{"formula": "TiN(111), with a full layer of NH in the places of the next N versus amorphous SiO2 with 4.1 OH per nm²", "case": "initial uptake of HfCl4 with no inhibitor, 10 Pa precursor partial pressure", "xc": "transition-state theory on optB88-vdW//r2SCAN+rVV10 (no better than guessing on published processes)", "remark": "r2SCAN+rVV10 missed its lab check on sticking probabilities; first steps on ideal surfaces, not a film's selectivity; one patch of a glass that a learned potential made; the slab has a lower form; this approach missed its lab check on selectivity", "log10 of the uptake rate on NH-covered TiN over that on SiO2 (150 °C)": 0.0, "log10 of the uptake rate on NH-covered TiN over that on SiO2 (250 °C)": 0.0, "log10 of the uptake rate on NH-covered TiN over that on SiO2 (350 °C)": 0.1}